Computed values

Compound, System, Functional, Remark, Result
N-vacancy–2F complex near the interface of an Al2O3 overlayer on GaN(0001), "0.9 Å into the GaN from interface 2, the N face, (000-1), of GaN against Al2O3", HSE06, one site in one model; includes a wider rearrangement of the stack; its depth differs with its charge; not checked against measurements, "binding energy of 2 F relative to free atoms (positive = bound), in charge state +1 before and after 8.76 eV; binding energy w.r.t. 2 gas-phase F atoms (positive when bound), mid-gap Fermi level of GaN 8.76 eV; energy released on binding 2 free F atoms, E_F = E_CBM of GaN 8.76 eV"
regular As-As bond with added 2 F near the interface of Al2O3 on As-terminated In0.5Ga0.5As(001), "1.2 Å into the In0.5Ga0.5As from interface 1, the upper As-terminated (001) face of In0.5Ga0.5As against Al2O3", HISS, one site in one model; the passivant doesn't stay bonded at the defect; includes a wider rearrangement of the stack; not checked against measurements, "binding energy of 2 F relative to free atoms (positive = bound), in charge state +2 before and after 9.64 eV; binding energy of 2 F relative to free atoms (positive = bound), in charge state +1 before and after 8.77 eV"